Calculated properties

## orthorhombic CaV₃Sb₄ (Fmmm, #69), tin atom occupying an antimony lattice site (Sn_Sb) (6-fold site), 1/16 substitution
HSE06 results
remark: doubtful: the cell isn't fully relaxed
density of states N(E) averaged over approximately EF ± 0.4 eV: 0.538 states/eV per atom